With RPBE//rev-vdW-DF2, we obtain for CH$_{3}$CH$_{2}$CH$_{2}$* dissociation to CH$_{3}$CHCH$_{2}$* + H* at the (110) surface of molybdenum an activation barrier from the adsorbed reactant of 0.34 eV.
Calculations on the reaction SiHF3* → SiF3* + H* on Ir(211) with rev-vdW-DF2 (remark: this method missed its lab check; it probably has a faster way to split; DFT didn't follow the whole path) yield an activation barrier from the adsorbed reactant of 0.64 eV and an energy of the transition state relative to the gas-phase reactant of 0.38 eV.
Calculations on CH$_{2}$NC* dissociation to CHNC* + H* at the (0001) surface of ruthenium with optB88-vdW//rev-vdW-DF2 (remark: the same calculation in rev-vdW-DF2 missed its lab check) yield an activation barrier from the adsorbed reactant of 0.55 eV.
With rev-vdW-DF2, we obtain for the reaction AlClI* → AlCl* + I* on Al-terminated Al3Ta(110) (remark: this method missed its lab check) an activation barrier from the adsorbed reactant of 0.57 eV.
Calculations on the reaction cyclo[C(CH2CH3)CH2CH2CHCH]* → EtCpH* + H* on Rh(111) (EtCpH: 1-ethylcyclopentadiene) with rev-vdW-DF2 (remark: this method missed its lab check) yield an activation barrier from the adsorbed reactant of 0.34 eV.
With rev-vdW-DF2, we obtain for the reaction Ru(CO)5* → Ru(CO)4* + CO* on Ru/Si-terminated CsCl-type RuSi(110) (remark: this method missed its lab check; it probably has a faster way to split; further bonds break past the saddle) an activation barrier from the adsorbed reactant of 0.22 eV and an energy of the transition state relative to the gas-phase reactant of -1.82 eV.
With rev-vdW-DF2, we obtain for the reaction Ni(tmeda)Cl* → Ni(tmeda)* + Cl* on Ni-terminated δ-Ni2Si(100) (axes b < a < c) (tmeda: tetramethylethylenediamine) (remark: this method missed its lab check; the top lies below the separated reactants or products) an activation barrier from the adsorbed reactant of -0.03 eV.